Simulation summary

reaction SiN(C(CH3)(NCH(CH3)2))(CH(CH3)2)* → iPr-amd* + Si* on Co(0001), iPr-amd: N,N'-diisopropylacetamidinate
functional: rev-vdW-DF2
remark: the barrier may be far too high, as the path may not begin at the reactant's lowest pose
breaking N-Si bond distance at the TS: 2.56 Å
ν‡ (magnitude of the imaginary frequency, fixed slab): 127 cm-1
transition-state net Bader charge of the adsorbate: -0.05 e
ZPE(TS) − ZPE(reactant state): -0.07 eV

gaseous GaMe3(PH3), name: trimethyl(phosphine)gallium
functional: B2GP-PLYP-D3(BJ)//ωB97X-D3(BJ)
remark: not checked against measurements; the ion is at best metastable
anion vertical detachment energy: 0.86 eV

zinc-blende AlAs [F-43m], Ti on Al's site, charge +1, no free-carrier scattering, 1e20 defects/cm³
functional: PBEsol (partly with r²SCAN force constants) + T-matrix and Boltzmann transport
remark: the same calculation in r2SCAN missed its lab check on dopants that give free carriers; the defect's scattering is probably a little low
average phonon-defect scattering rate at 0.5 THz due to force-constant changes only: 0.050 ns⁻¹
average phonon-defect scattering rate at 1 THz due to force-constant changes only: 0.97 ns⁻¹
average phonon-defect scattering rate at 1.5 THz due to force-constant changes only: 6.6 ns⁻¹
average phonon-defect scattering rate at 2 THz due to force-constant changes only: 34 ns⁻¹
average phonon-defect scattering rate at 3 THz due to force-constant changes only: 53 ns⁻¹
average phonon-defect scattering rate at 4 THz due to force-constant changes only: 47 ns⁻¹

gaseous C2F5CH=CH2⁺, doublet, cation of: 3,3,4,4,4-pentafluoro-1-butene
functional: ωB97X-D3(BJ)
zero-point energy: 1.837 eV

hydroxylated monoclinic HfO2(-111) surface (2.3 terminal OH/nm², 2.3 bridging OH/nm²), O atom (bonded to H and O, and to Hf of the surface; donating an H bond to O) of intact adsorbed H2O2, 0.76 nm⁻² coverage
functional: PBEsol ΔSCF on r²SCAN+rVV10 geometries
remark: its lab check passed, but had no case like this; less sure, as electrons probably drifted into a level that the hole pulls down
O 1s XPS peak position on a binding-energy scale zeroed at the adsorbate-free surface's vacuum level and calibrated with one measured line: 538.73 eV
E_B(O 1s) − E_B(substrate O 1s): 3.39 eV

clean Si(001)-2×1, reaction SiH2Cl2(g) → SiH2Cl* + Cl* (dissociative adsorption; the two halves go to the two atoms of one dimer) at whichever two nearby dimer atoms give the lowest path (bare Si and bare Si), 2.36 nm² cell
functional: RPBE//r²SCAN+rVV10
remark: r2SCAN+rVV10 missed its lab check on barriers
ΔE‡ (from the adsorbed state): 0.10 eV
E_TS relative to separated reactants: 0.19 eV
ΔE‡_rev: 1.73 eV
max(E_j − E_i) over all states i and later states j of the reaction path: 0.19 eV

gas-phase reaction Ni(CH2CHCH2)Cp → NiHCp + CH2CCH2
functional: RPBE//PBE0-D3(BJ)
remark: not checked against measurements
ΔH_298K of reaction: 255.3 kJ/mol

clean Ir(111), C atom (bonded to O and Co, and to 3 Ir of the surface) of intact adsorbed CoCp(CO)2, 0.98 nm⁻² coverage
functional: RPBE ΔSCF on r²SCAN+rVV10 geometries
remark: its lab check passed, but had no case like this; partly dissociated, with a bond stretched by over 18%; at best metastable, as a reacted form is lower
binding energy E_b of the carbon 1s level with respect to the Fermi energy after calibration to one experimental line: 285.11 eV

tetragonal Al3 Ru2 [I4/mmm, no. 139]
functional: r²SCAN + Boltzmann transport
remark: this method missed its lab check
λ_a at 295 K, electron mean free path from (ρλ)_a/ρ_ph,a: 22.0 nm
c-axis electron mean free path at 295 K, ρλ/ρ_ph: 15.1 nm
current-weighted electron MFP along a at 295 K: 26.9 nm
electron mean free path along [001], weighted by contribution to the current, at 295 K: 15.3 nm

an isolated pair of neutral Hf and Ta atoms, lowest electronic state found, classical scattering by the repulsive part of the potential, by centre-of-mass energy
functional: scalar-relativistic r²SCAN
remark: not checked against measurements
transport cross-section σ_tr at E = 100 eV: 4.98 Å²
transport cross-section σ_tr at E = 300 eV: 3.39 Å²
transport cross-section σ_tr at E = 1000 eV: 2.07 Å²
transport cross-section σ_tr at E = 3000 eV: 1.24 Å²

organosilicate glass (SiCOH) with CH3/Si = 2/3 (Si27C18O45H54 model), one triplet O2 molecule, at the saddle point of the hop through one cell's limiting aperture, centered 1.75 Å from the closest atom of the undeformed glass, nearest contact O–H 2.57 Å
functional: r²SCAN+rVV10
remark: the glass is a bond-switching model; the search can miss sites where the gas takes an electron or reacts; what the saddle joins is unconfirmed; the top is approximate, as no saddle converged
highest harmonic eigenfrequency of the guest with the glass immobilised: 1640 cm-1
2nd highest harmonic vibrational wavenumber of the guest in the rigid glass: 150 cm-1
guest harm. vib. freq. (3rd highest, glass fixed): 90 cm-1
4th highest harmonic frequency of the guest (host atoms fixed): 60 cm-1
5th highest harmonic frequency of the guest (host atoms fixed): 40 cm-1

gaseous ZrI⁺, triplet, cation of: zirconium monoiodide
functional: ωB97X-D3(BJ)
zero-point energy: 0.018 eV
vibrational frequency (harmonic): 292 cm-1

amorphous InGaZnO4, hydroxyl's O at interstitial H (charge -1; with two electrons trapped on metals)
functional: LAK ΔSCF on r²SCAN geometries
remark: a learned potential made the glass; without the cell's charged background, about 0.2 eV higher per unit of positive charge; some sites may ionize in a larger cell; some sites aren't minima in HSE06; most sites include a lasting rearrangement of the glass; most sites are probably less stable than at charge +1
average O 1s binding energy of the 3 sites bonded to 1 Ga and 2 Zn minus the average for O in the defect-free film: 1.40 eV
average O 1s binding energy of the 5 sites bonded to 2 In and 1 Zn minus the average for O in the defect-free film: 0.94 eV
average O 1s binding energy of the 11 sites bonded to 1 In and 1 Ga minus the average for O in the defect-free film: 1.35 eV
O 1s ⟨ΔE_b⟩ over the 5 sites with bonds to 1 In, 1 Ga and 1 Zn (zero at the mean O binding energy of the film without defects): 1.25 eV
average O 1s binding energy of the 3 sites bonded to 1 In and 1 Zn minus the average for O in the defect-free film: 0.68 eV
average O 1s binding energy of the 14 sites bonded to 1 In and 2 Zn minus the average for O in the defect-free film: 1.25 eV

cubic ruthenium monoaluminide [Pm-3m, no. 221], interstitial Ar (Ar_{i}), most favorable position, Ar surrounded by 4 Al and 4 Ru atoms
functional: r2SCAN meta-GGA
remark: rough, from a coarse k-mesh
defect relaxation volume: 28.2 Å^3

hybrid organosilica glass (SiCOH) with CH2 substituted for one in four bridging oxygens (simulation cell Si32C16O48H32), reaction Si-O + HBr → Si-Br + H-O of one molecule with one Si-O bond, for one representative 1.6 Å Si–O bond, attacked Si coordinated by 4 O, leaving O by 2 Si, Si–O–Si angle 158°
functional: PBE0-D3(BJ) on r²SCAN+rVV10 geometries
remark: barely checked against measurements; the glass is a bond-switching model; probably about 0.2 eV too low, to judge by coupled cluster on molecules; the attacked bond doesn't fully break
reaction barrier measured from the free molecule and the empty glass: 1.64 eV
transition-state energy above the molecule's lowest state beside the bond: 2.07 eV

the gas-phase reaction GaCl(NMe2)2 → GaCl(NMe2) + NMe2
functional: a collision-limit estimate on CCSD(T)//PBE0-D3(BJ)
remark: not checked against measurements
log10 of the upper limit to the high-pressure-limit rate constant (s⁻¹) at 200 °C: -15.0
log10 of the upper limit to the high-pressure-limit rate constant (s⁻¹) at 300 °C: -8.9
log10 of the upper limit to the high-pressure-limit rate constant (s⁻¹) at 400 °C: -4.7

amorphous Al2O3 surface with an F coverage of 7.2 nm⁻², reaction Al* + 3 F* + 3 Si(CH3)3(OCH3)(g) → Al vacancy + Al(OCH3)3(g) + 3 SiF(CH3)3(g) at a top Al atom (originally bonded to 2 O and 2 F), 1.11 nm² supercell
functional: HSE06-D3(BJ)//r²SCAN+rVV10
remark: r2SCAN+rVV10 missed its lab check on which materials etch; one patch of a glass that a learned potential made; the surface is metastable, as it has a lower form
ΔE_rxn per atom removed (overall reaction): 3.16 eV

amorphous In-Ga-Zn oxide (In:Ga:Zn = 2:2:1), O atom (bonded to 3 In and 1 Ga; 3.60 Å from the defect) at interstitial H (charge -1; as a hydroxyl; nearest metals Zn at 2.4 Å, In at 2.7 Å, In at 2.8 Å, Ga at 2.9 Å and In at 3.1 Å)
functional: LAK on r²SCAN geometries
remark: such values missed their lab check; a learned potential made the glass; metals trap two of the electrons, and in HSE06 such forms are almost never as stable as charge +1
electric quadrupole coupling constant C_Q of the O-17 nucleus: -2.67 MHz

Sn-doped tetragonal ZrO2 (P42/nmc) with 37.5% of the cation sites substituted, zero pressure, one Zr20Sn12O64 SQS
functional: HSE06 hybrid DFT
remark: not checked against measurements; the tetragonal cell is distorted, and is tetragonal only on average
shortest pseudocubic lattice parameter: 5.068 Å
pseudocubic lattice parameter b_pc, with a_pc ≤ b_pc ≤ c_pc: 5.072 Å
longest pseudocubic lattice parameter: 5.412 Å

amorphous Si3N4 with 4.3 NH2 and 4.3 NH per nm², full inhibitor layer of butylamine (bound by BuNH2 → C4H11N*), 1.16 nm² cell, 1.7 molecules per nm²
functional: ωB97M-V//r²SCAN+rVV10
remark: r2SCAN+rVV10 missed its lab check on layers' densities and losses; another form might fill its gaps; one patch of a glass that a learned potential made; sensitive to the site; the slab has a lower form
mean energy of reaction per molecule: -0.81 eV
reaction energy for reinstating the most weakly bound molecule in the layer: -0.68 eV

gas-phase dissociative electron attachment e⁻ + Sn(dmamp) → Sn + dmamp⁻, dmamp: 1-dimethylamino-2-methyl-2-propoxo
functional: B2GP-PLYP-D3(BJ)//ωB97X-D3(BJ)
remark: not checked against measurements; an atom's spin-orbit lowering may be too small
thermochemical reaction threshold ΔE(0 K): 1.94 eV

gas-phase dissociative electron attachment e⁻ + HNEtMe → NEtMe⁻ + H, parent molecule: ethylmethylamine
functional: B2GP-PLYP-D3(BJ)//ωB97X-D3(BJ)
remark: not checked against measurements
thermochemical reaction threshold ΔE(0 K): 3.28 eV

thermal atomic layer deposition of Rh on the (111) face of rhodium from (η5-cyclopentadienyl)bis(η2-ethene)rhodium and then O2, doses: 10 Pa for 2 s then 100 Pa for 10 s, with 5 s purges
functional: a mean-field microkinetic model on optB88-vdW//rev-vdW-DF2 (worse than guessing on published processes)
remark: this model missed its lab check; the model has no sink for the precursor's carbon, so any that stays limits growth; self-limited growth, with solid C favoured
net growth per cycle of rhodium at a deposition temperature of 100 °C: 0.44 atoms/nm²

amorphous Ta2O5 with 4.7×10¹⁴ OH/cm², reaction Ru(tmm)(CO)3 → Ru(tmm)(CO)2* + CO (Ru(tmm)(CO)3 = tricarbonyl(trimethylenemethane)ruthenium) at a full inhibitor layer of acetylacetone (enol) (bound by Hacac + OH* → C5H7O2* + H2O; 3.1 per nm²), surface cell area 1.27 nm²
functional: r²SCAN+rVV10
remark: an unconfirmed saddle; one patch of a glass that a learned potential made; the slab has a lower form
QTAIM charge of the reacting O atom at the transition state: -1.23 e
QTAIM charge of the reacting Ru atom at the transition state: 0.87 e
QTAIM charge of the reacting C atom at the transition state: 1.18 e

alpha-gallium mononitride, Sb replacing N (Sb_{N}), charge +1, spin 1/2, about C1 symmetry, nucleus: Ga with 3 N at 1.92 to 1.94 Å and 1 Sb at 2.41 Å, 2.41 Å from the atom with the most spin
functional: DD-PBE0 on HSE06 geometries
nuclear quadrupole coupling constant (NQCC) of gallium-69: 18.9 MHz
spin density integrated over the atom's Voronoi cell: 0.018 electrons

MoNi3 [Pmmn], (001) top surface, current in that plane and perpendicular to [100], single crystal with fully diffuse surfaces, with the a axis shorter than b
functional: r²SCAN + a Boltzmann size-effect model
remark: not checked against measurements; its bulk resistivity comes from a calculation that missed its lab check
295 K resistivity of a square nanowire, 5 nm × 5 nm cross-section: 15.9 μΩ-cm
295 K resistivity of a square nanowire, 10 nm × 10 nm cross-section: 12.9 μΩ-cm
295 K resistivity of a square nanowire, 20 nm × 20 nm cross-section: 11.4 μΩ-cm

amorphous In-Ga-Zn oxide (In:Ga:Zn = 2:1:2), O atom (bonded to 3 In and 1 Zn; 3.19 Å from the defect) at an O vacancy (charge 0; the missing O was bonded to 2 In and 2 Zn; nearest metals In at 2.0 Å, In at 2.2 Å, Zn at 2.6 Å, Zn at 3.1 Å and In at 3.7 Å)
functional: r2SCAN meta-GGA
remark: not checked against measurements; a learned potential made the glass; it may ionize in a larger cell; with the core hole its sign may differ
initial-state O 1s core-level binding energy shift relative to the O average in the defect-free film: -0.43 eV
ΔE_B(O 1s, initial state) with respect to the same site in the defect-free cell: -0.02 eV

Ru(0001), with a quarter layer of O in hcp hollows (2×2), Cl atom (bonded to Al, and to Ru of the surface) of intact adsorbed AlMe2Cl, coverage 0.99 per nm²
functional: PBEsol ΔSCF on r²SCAN+rVV10 geometries
remark: its lab check passed, but had no case like this
binding energy E_b of the chlorine 2p3/2 level with respect to the Fermi energy after calibration to one experimental line: 198.45 eV

hydrogen-containing amorphous carbon (36 at.% H, cell formula C96H54), one Ar atom, lowest-energy site in one cell, centered 2.88 Å from the nearest atom of the pristine glass, shortest contact Ar–H 2.89 Å
functional: rev-vdW-DF2 on r²SCAN+rVV10 geometries
remark: not checked against measurements; the glass is a bond-switching model
binding energy of the dissolved species in the host (free gas as zero, negative if bound): -0.31 eV

(101)-oriented α-cristobalite SiO2 with 4.9 single surface silanol groups per square nanometer, etch step (*O)3Si(NH2) + HF(g) + H2O(g) → (*O)2SiF(NH2) + *OH + H2O(g) (HF breaking the Si-O back bond, with H2O as the proton's relay), cell area 1.63 nm²
functional: RPBE//r²SCAN+rVV10
remark: r2SCAN+rVV10 missed its lab check on barriers; a better way to the gas may need less
overall activation barrier including desorption (largest uphill energy difference from any state to a later one): 1.58 eV

the reaction BHI2* → BHI* + I* on Mo(321)
functional: harmonic transition-state theory on rev-vdW-DF2
remark: this method missed its lab check on barriers; no saddle, as the path falls straight to the products; further bonds break past the saddle
base-10 logarithm of the forward reaction rate constant in s⁻¹ at 200 °C: 12.5
base-10 logarithm of the forward reaction rate constant in s⁻¹ at 300 °C: 12.5
base-10 logarithm of the forward reaction rate constant in s⁻¹ at 400 °C: 12.5
log10 of the backward rate constant in site⁻¹ s⁻¹ at 300 °C and unit coverages: -15.4
log₁₀ of the surface reaction probability per collision from the gas phase at 300 °C: 0.0

clean Ta(110), Cl atom (bonded to 3 Ta of the surface; Cl-surface Ta 2.52 to 2.63 Å; one of 2 alike) of reacted AlCl3 (split into Al (on Ta) and 3 × Cl (on Ta)), 0.81 nm⁻² coverage
functional: PBEsol ΔSCF on r²SCAN+rVV10 geometries
remark: its lab check passed, but had no case like this; other products may be lower
binding energy E_b of the chlorine 2p3/2 level with respect to the Fermi energy after calibration to one experimental line: 199.58 eV